Computed values

## CsLiAu2S2 (C2/m)
DFT (PBE) results
mean bond length at the Li site for 2-fold coordination: 2.360 Å